{"compound": "WNb₃STe₇", "space_group": "Pm", "method": "r²SCAN+rVV10", "average distance from the Nb site to its 8 nearest neighbors [angstrom]": 2.843}
{"compound": "Hf₂NbNiSi₄", "space_group": "Pm", "method": "PBE", "average distance from the Nb site to its 8 nearest neighbors [angstrom]": 2.680}
{"compound": "ordered NbSe₀.₂₅Te₁.₇₅", "space_group": "Pm", "method": "PBE+D3(BJ)", "average distance from the Nb site to its 8 nearest neighbors [angstrom]": 2.854}
{"compound": "NbW4", "space_group": "C2/m", "method": "PBE", "average distance from the Nb site to its 8 nearest neighbors [angstrom]": 2.783}